Computed values

compound; space group; system; functional; remark; result
Hf(OiPr)4 adsorbed on bare Ru(0001); -; molecular adsorbate, areal density 0.63 nm⁻²; rev-vdW-DF2; -; shortest bond from adsorbate Hf to surface Ru 2.59 Å
GaAs(110) (initially clean) + 4.4 HF(ads) per nm²; -; removal of one surface atom as GaF(g), cell area 1.35 nm²; HSE06//r2SCAN+rVV10; "not checked against measurements; an upper bound"; removal energy (at the easiest site found, with any ligands taken from the surface) 3.98 eV
gaseous Mo(NtBu)(NMe2)2; -; name: (tert-butylimido)bis(dimethylamido)molybdenum; ωB97M-V//ωB97X-D3(BJ); a ground state's spin is unsure; "Mo 4d share of the orbital emptied by vertical ionization 70 %; Mo 5s share of the orbital emptied by vertical ionization 23 %; root-mean-square radius of the orbital emptied by vertical ionization 1.5 Å"
Te_S in free-standing monolayer 1T-ZrS₂; -; -; HSE06 hybrid DFT; -; "most stable charge with Fermi level in mid gap 0.00 e; highest stable charge 2 e; lowest stable charge 0.00 e"
the gas-phase dissociative ionization e⁻ + SnH2(NMe3) → SnH(NMe3)⁺ + H + 2 e⁻; -; -; CCSD(T)//ωB97X-D3(BJ); not checked against measurements; thermochemical threshold energy at 0 K 8.61 eV
W(CO)₄ adsorbed on the Si-terminated (112) surface of tetragonal WSi₂; -; -; RPBE//rev-vdW-DF2; the same calculation in rev-vdW-DF2 missed its lab check; formation energy (against W(s), CH4(g), H2O(g) and H2(g)) 7.67 eV
dimerized (100) surface of Si₀.₅Ge₀.₅ with (2×1) periodicity and one hydrogen atom adsorbed on each dimer atom; -; O atom (bonded to 2 Si of the surface) of reacted RuO4 (split into O3Ru (on Ge and Si) and O (on Si)), areal coverage of 0.82 per square nanometer; r2SCAN on r2SCAN+rVV10 geometries; "one random arrangement of the alloy; other products may be lower"; "Bader charge of O (ground state) -1.65 e; Bader charge of O (with the core hole, counting its charge) -0.98 e; adsorbate's gain of Bader electrons with the core hole (which overstates the charge transfer) 0.30"
reaction MoHCl₂(g) + e⁻ → MoCl₂⁺(g) + H⁻(g) + e⁻; -; -; PBE0-D3(BJ)//ωB97X-D3(BJ); not checked against measurements; thermochemical threshold energy at 0 K 10.43 eV
clean Mo(110) surface; -; Mo atom (bonded to 6 F) of intact adsorbed MoF6, areal coverage of 0.89 per square nanometer; PBEsol ΔSCF on r2SCAN+rVV10 geometries; "its lab check passed, but had no case like this; at best metastable, as a reacted form is lower; about the mean of a spin-split line; less sure for a transition metal in a compound"; "core-level Mo 3d5/2 binding energy (from the Fermi level, calibrated to one measured line) 229.94 eV; core-level Mo 3d5/2 binding-energy shift (relative to the substrate's own line) 2.05 eV"
CTi; Fm-3m; interstitial Co (Coᵢ) diffusion; r2SCAN meta-GGA; -; "Bader charge of Co (at the transition state) 0.12 e; magnetic moment of Co (at the transition state) 0.0 μB; relaxation volume (at the transition state) 16.4 Å³; shortest Co-C distance (at the transition state) 1.78 Å; shortest Co-Ti distance (at the transition state) 1.87 Å"
isolated neutral Ni–Mo diatomic system; -; lowest electronic state found, unrestricted calculation; scalar-relativistic MP2; "less sure, as one determinant describes the pair poorly; unlike r2SCAN's"; "net number of unpaired spins (1.3 Å apart) 2; net number of unpaired spins (1.6 Å apart) 2; net number of unpaired spins (2 Å apart) 6"
α-cristobalite SiO₂(101) surface with 4.9 single silanol groups per nm²; -; band of the antisymmetric C-H stretch of CH3 bonded to Si (2 modes per cell) at the reacting site after the step O-H* + SiMe2(NMe2)2 → O-SiMe(NMe2)2* + CH4, simulation cell of 1.6 nm²; DFT (PBEsol); "not checked against measurements; the product may have lower forms"; infrared intensity (per cell, field normal to the surface) 2.0 km/mol
an O vacancy in amorphous InGaZnO4 of low density (5.53 g/cm³); -; 168-atom sample no. 4; HSE06 + transition-state theory with r2SCAN prefactors; "a learned potential made the glass; not checked against measurements; corrected for the glass's own relaxation"; "activation energy of the defect's diffusivity (charge +2, 100 to 400 °C) 1.30 eV; log10 of the diffusivity's Arrhenius prefactor in cm²/s (charge +2, 100 to 400 °C) -0.8"
a free-standing (110) film of 6 cation layers cut from tetragonal (P42/nmc) HfO2; -; indexed on a 3.6 × 3.6 × 5.2 Å cell, with 1 × (O added as a peroxide) on each face per 26 Å² cell; r2SCAN+rVV10; "not checked against measurements; it may have no barrier to the lower form; only metastable"; "effective coordination number in cation layer 1 (counted from the surface, mean of both faces) 6.0; effective coordination number in cation layer 2 (counted from the surface, mean of both faces) 6.6; effective coordination number in cation layer 3 (counted from the surface, mean of both faces) 6.6"
antipolar Pbca ZrO₂ co-doped with 6.25% La and 3.12% Ce on the cation sublattice and charge-compensated by 1.56% vacancies on the O sublattice; -; σ = 0, single SQS configuration, Zr₂₉La₂CeO₆₃; HSE06 on r2SCAN+rVV10 geometries; not checked against measurements; energy relative to the polar Pca21 phase 0.3 meV per formula unit
O interstitial in amorphous Ga₂O₃; -; site optimized at q = 0 to a peroxide unit, with Ga neighbors 1.97 and 2.01 Å from one O and 1.88 and 2.12 Å from the other; DD-PBE0; "a learned potential made the glass; not checked against measurements, and a related check on crystals missed; one site in one model"; "transition level below conduction band (0/-2) 2.39 eV; transition level above valence band (0/-2) 2.59 eV"
ZrF₄(s); C2/c; etch reaction ZrF4(s) + 3 Hhfac(g) → ZrF(hfac)3(g) + 3 HF(g); rev-vdW-DF2//r2SCAN+rVV10; only r2SCAN+rVV10 has a lab check's verdict; overall reaction energy per atom removed 1.70 eV
clean GaN(10-10) surface; -; "O atom (bonded to H and C, and to Ga of the surface; donating an H bond to N) of intact adsorbed EtOH, areal coverage of 1.01 per square nanometer"; r2SCAN ΔSCF on r2SCAN+rVV10 geometries; "its lab check passed, but had no case like this; at best metastable, as a reacted form is lower"; core-level O 1s binding energy (from the vacuum level of the adsorbate-free surface, calibrated to one measured line) 537.36 eV
MgO(100)-supported Ni_2 cluster (bare support); -; lowest-lying isomer found, unreacted with the support; HSE06+D3(BJ)//r2SCAN+rVV10; the same calculation in r2SCAN+rVV10 missed its lab check; binding energy per atom against free atoms (positive if bound) 2.04 eV
the reaction C2H4* → 2 CH2* on Si-terminated Mo5Si3(110); -; -; rev-vdW-DF2; this method missed its lab check; "activation barrier from the adsorbed reactant 1.42 eV; energy of the transition state relative to the gas-phase reactant -0.03 eV"
gaseous GeMe(OMe)2; -; name: dimethoxo(methyl)germanium; binary-encounter-Bethe (BEB) theory on Hartree-Fock orbitals with an ωB97M-V threshold; not checked against measurements; "peak total electron-impact ionization cross section 14.4 Å²; electron energy at the peak of the ionization cross section 80 eV"
amorphous In-Ga-Zn oxide (In:Ga:Zn = 4:1:1); -; "O atom (bonded to 1 In and 2 Ga; 3.38 Å from the defect) at interstitial H (charge -1; as a hydroxyl; nearest metals In at 2.4 Å, In at 2.4 Å, In at 2.5 Å, In at 2.9 Å and Ga at 3.0 Å)"; r2SCAN meta-GGA; "not checked against measurements; a learned potential made the glass; metals trap two of the electrons, and in HSE06 such forms are almost never as stable as charge +1; includes a lasting rearrangement of the glass; without the cell's charged background, about 0.2 eV higher per unit of positive charge; with the core hole its sign may differ"; "initial-state O 1s binding-energy shift (relative to its element's mean in the defect-free film) 0.23 eV; initial-state O 1s binding-energy shift (relative to the same atom without the defect) -0.34 eV"
YAl3N4; Cm; B on N's site, an ordered alloy, on the 2a site with 2 Al + 2 Y neighbours at a mean 1.99 Å; HSE06 hybrid DFT; -; "highest stable charge 5 e; lowest stable charge -1 e"
gaseous ZnF(OH); -; name: fluoro(hydroxo)zinc; binary-encounter-Bethe (BEB) theory on Hartree-Fock orbitals with an ωB97M-V threshold; not checked against measurements; "peak total electron-impact ionization cross section 5.43 Å²; electron energy at the peak of the ionization cross section 114 eV"
gas-phase reaction Rh(C5Me5)(CO)2 + NH3 → Rh(NH2)(CO)2 + C5Me5H; -; -; transition-state theory on r2SCAN-D4//PBE0-D3(BJ); "not checked against measurements; the saddle lies below the separated products; the barrier from the reactants' complex may be much higher"; "log10 of the rate per molecule in s⁻¹ under 100 Pa of the co-reactant (200 °C) -12.0; log10 of the rate per molecule in s⁻¹ under 100 Pa of the co-reactant (300 °C) -9.5; log10 of the rate per molecule in s⁻¹ under 100 Pa of the co-reactant (400 °C) -7.8"
amorphous Si₃N₄ with 4.3 NH₂ and 4.3 NH per 100 Å² of surface; -; "RuO4 adsorbed on a full inhibitor layer of trichloro(propyl)silane (bound by Si(nPr)Cl3 + H* → SiC3H7Cl2* + HCl; 2.6 per nm²), supercell area of 1.16 nm²"; r2SCAN+rVV10; "one patch of a glass that a learned potential made; the slab has a lower form"; "shortest distance from the molecule's O to the surface's H 2.33 Å; height of the precursor's Ru above the undisturbed layer's top heavy atom -0.5 Å; net Bader charge of the adsorbed molecule -0.16 e"
isolated neutral Y–Tl diatomic system; -; lowest-energy state found, zero impact parameter, as a function of c.m. collision energy; scalar-relativistic CCSD(T); not checked against measurements; "distance of closest approach (at 300 eV) 0.983 Å; distance of closest approach (at 1000 eV) 0.733 Å; distance of closest approach (at 3000 eV) 0.532 Å"
SiH2Cl2 adsorbed on Co/Si-terminated CoSi(100) precovered with 20.5 Co per nm²; -; 1.17 nm² cell; rev-vdW-DF2; "this method missed its lab check on clean surfaces; it may split as it lands"; adsorption energy (negative if bound) -0.67 eV
orthorhombic antipolar Hf₀.₅Zr₀.₅O₂ (space group No. 61, Pbca) containing manganese on 6.25% of its cation sites and charge-balancing oxygen vacancies on 3.12% of its O sites; -; σ = 0, single SQS configuration, Hf₁₅Zr₁₅Mn₂O₆₂; DFT-LDA; not checked against measurements; "shortest edge of the pseudocubic cell 4.958 Å; middle edge of the pseudocubic cell 5.037 Å; longest edge of the pseudocubic cell 5.186 Å"
(0001)-oriented wurtzite GaN between shorted (111)-oriented iridium electrodes; -; monodomain ferroelectric 8 cation layers thick, fcc Ir constrained to its in-plane lattice, abrupt interfaces; r2SCAN+rVV10; not checked against measurements; "out-of-plane zero-field polarization of the structure in the film's middle (counted from the layered hexagonal structure) 135.1 μC/cm²; electric displacement field in the film's middle 136.7 μC/cm²; out-of-plane strain in the film's middle (relative to the bulk at the same in-plane lattice) -0.1 %; mean out-of-plane polar cation-anion offset in the bulk 0.64 Å"
Si; -; Ir at a substitutional site, ground-state configuration in each charge state; HSE06 hybrid DFT; it may have changed its form; change in formation energy at +1% strain under uniaxial stress along [110] in the most favourable orientation (charge 0) -53 meV
disordered RuO₂/Ru(0001) with 3.8 OH nm⁻², a stand-in for ruthenium's native oxide; -; tricarbonyl(trimethylenemethane)ruthenium adsorbed, supercell area of 1.57 nm²; rev-vdW-DF2//r2SCAN+rVV10; "not checked against measurements; includes a change of the surface's moments; its electronic state is in doubt; one patch of a glass that a learned potential made; the adsorbed molecule has a nearly broken bond"; molecular adsorption energy (negative if bound) -0.59 eV